Formula & Functional & Transition-state C–C bond length for the bond being broken [angstrom] & Absolute value of the transition-state imaginary frequency, frozen slab [cm-1] & net adsorbate charge at the transition state from Bader analysis [e] & Zero-point energy correction to the forward activation energy [eV] \\
\hline
OC(O)CCO* fragmentation step giving CC(O)O* + CO* on an Ir(100) slab & rev-vdW-DF2 & 1.85 & 508 & -0.97 & -0.08 \\